Calculated properties

W3Mo2Ni (010) (Amm2, no. 38), slab thickness = 4.8 Å by hybrid DFT (HSE06) => work function 4.20 eV
SrMg2SnSi (I4mm, no. 107), substitutional germanium impurity at the tin site (Ge(Sn)), substitution level 1/5 by DFT (r2SCAN) => density of electronic states g(E) within roughly 0.4 eV on either side of the Fermi level 0.292 states/eV per atom
Y8RuCu2 (100) (C2/m, no. 12), slab thickness = 8.1 Å by hybrid DFT (HSE06) => calculated E_gap 0.00 eV
Rb2NiBr5 (100) (I4mm, no. 107), slab thickness = 14.9 Å by r2SCAN+rVV10 (remark: doubtful: it includes the strain energy of another functional's geometry) => surface energy γ 0.20 J/m^2
CaSn2Se3 (C2/m, no. 12), substitutional copper impurity at the calcium site (Cu(Ca)), substitution level 1/5 by DFT (LDA) => calculated largest energy gap near the Fermi level 0.308 eV, calculated HOMO-LUMO energy gap ΔEHL 0.000 eV
AuZn (P213), (001) surface, 5.0 Å film by r2SCAN+SOC => work function 4.69 eV
TiMnFeCo (F-43m, no. 216) by DFT-PBEsol => density of electronic states g(E) within roughly 0.2 eV on either side of the Fermi level 0.645 states/eV per atom, mean carrier speed at the Fermi energy 1.715 10⁵ m/s, spin polarization around the Fermi energy 69.89 %, isotropic shear modulus μ (Hill approximation) 92.96 GPa, VRH-averaged elastic modulus E 243.0 GPa, C11 306.0 GPa
orthorhombic-I HfO2 (Pbca), (010) surface, 15.0 Å film by hybrid DFT (HSE06) => calculated minimum vertical band gap 5.455 eV; vs measured: bulk HfO2 (phase not stated): smallest direct gap 5.9 eV
Rb2PbSnGeSe4 (Cm, no. 8) by PET-OMat-S (machine-learned potential) => E_f -0.70 eV atom⁻¹
La3YPtCu3 (Pmm2, no. 25) by vdW-DF2 => cell volume per atom 26.0 Å3/atom
ordered InTe0.75S0.25 (Pm, no. 6) by PET-MAD-S 1.6+D3(BJ) (machine-learned potential) (remark: doubtful: it relaxed to a cell whose proportions differ from the given one's by over 8%) => ΘD (elastic) 181.6 K
ordered Cd0.75Zn0.25Se0.75Te0.25 (Pmm2, no. 25), neutral cadmium monovacancy (V(Cd)) (site 3 of 3), supercell size: 32 atoms by DFT-PBEsol (remark: doubtful) => total spin magnetic moment of the cell 0.298 Bohr magnetons, maximum atom-resolved spin moment 0.026 Bohr magnetons